First-principles data

- Si2 Zr1 in Cmcm, no. 63, monocrystalline, zero surface specularity, mean over crystallographic orientations: r2SCAN + SOC + a Boltzmann size-effect model (remark: not checked against measurements; its bulk resistivity comes from a calculation that missed its lab check) thin-film resistivity at 295 K (5 nm thick) 46.8 μΩ cm, thin-film resistivity at 295 K (10 nm thick) 34.1 μΩ cm, thin-film resistivity at 295 K (20 nm thick) 27.1 μΩ cm, thin-film resistivity at 295 K (50 nm thick) 22.8 μΩ cm